* amorphous In-Ga oxide (In:Ga = 1:2), In atom (bonded to 6 O; 2.97 Å from the defect) at an O vacancy holding one H (charge -1; as H on metal; the missing O was bonded to 3 Ga; nearest metals Ga at 2.0 Å, Ga at 2.0 Å, Ga at 2.6 Å, In at 3.2 Å and Ga at 3.3 Å): r2SCAN (remark: not checked against measurements; a learned potential made the glass; metals trap two of the electrons, and in HSE06 such forms are almost never as stable as charge +1; without the cell's charged background, about 0.2 eV higher per unit of positive charge; with the core hole its sign may differ) initial-state In 1s binding-energy shift (relative to its element's mean in the defect-free film) -0.17 eV, initial-state In 1s binding-energy shift (relative to the same atom without the defect) 0.05 eV
* amorphous In-Zn-O with In:Zn = 2:1, In atom (bonded to 5 O; 2.64 Å from the defect) at interstitial H (charge -1; as a hydroxyl; nearest metals Zn at 2.2 Å, In at 2.3 Å, In at 2.4 Å, In at 2.6 Å and Zn at 2.7 Å): r2SCAN (remark: not checked against measurements; a learned potential made the glass; it may ionize in a larger cell; metals trap two of the electrons, and in HSE06 such forms are almost never as stable as charge +1; includes a lasting rearrangement of the glass; without the cell's charged background, about 0.2 eV higher per unit of positive charge; with the core hole its sign may differ) initial-state In 1s binding-energy shift (relative to its element's mean in the defect-free film) 0.10 eV, initial-state In 1s binding-energy shift (relative to the same atom without the defect) -0.05 eV
* amorphous In-Zn oxide (In:Zn = 5:1), In atom (bonded to 5 O; 3.84 Å from the defect) at interstitial H (charge -1; as H on metal; nearest metals In at 1.8 Å, In at 1.9 Å, In at 3.0 Å, In at 3.5 Å and Zn at 3.6 Å): r2SCAN (remark: not checked against measurements; a learned potential made the glass; usually not the lowest form at this charge; without the cell's charged background, about 0.2 eV higher per unit of positive charge; with the core hole its sign may differ) initial-state In 1s binding-energy shift (relative to its element's mean in the defect-free film) 0.46 eV, initial-state In 1s binding-energy shift (relative to the same atom without the defect) 0.16 eV
* amorphous mixed oxide of indium, gallium and zinc in the atomic proportions 3:2:1, In atom (bonded to 6 O; 3.53 Å from the defect) at an O vacancy with one H 2.8 Å away (charge -1; as H on metal; the missing O was bonded to 4 In; the metals nearest to the vacant site are In at 1.7 Å, In at 2.0 Å, In at 2.2 Å, In at 2.4 Å and Ga at 3.4 Å): r2SCAN (remark: not checked against measurements; a learned potential made the glass; it may ionize in a larger cell; metals trap two of the electrons, and in HSE06 such forms are almost never as stable as charge +1; without the cell's charged background, about 0.2 eV higher per unit of positive charge; with the core hole its sign may differ) initial-state In 1s binding-energy shift (relative to its element's mean in the defect-free film) -0.19 eV, initial-state In 1s binding-energy shift (relative to the same atom without the defect) -0.09 eV
* amorphous In-Ga oxide (In:Ga = 3:1), In atom (bonded to 5 O; 3.54 Å from the defect) at interstitial H (charge -1; as H on metal; nearest metals In at 1.7 Å, In at 2.0 Å, In at 3.0 Å, In at 3.3 Å and In at 3.4 Å): r2SCAN (remark: not checked against measurements; a learned potential made the glass; usually not the lowest form at this charge; without the cell's charged background, about 0.2 eV higher per unit of positive charge; with the core hole its sign may differ) initial-state In 1s binding-energy shift (relative to its element's mean in the defect-free film) 0.42 eV, initial-state In 1s binding-energy shift (relative to the same atom without the defect) -0.12 eV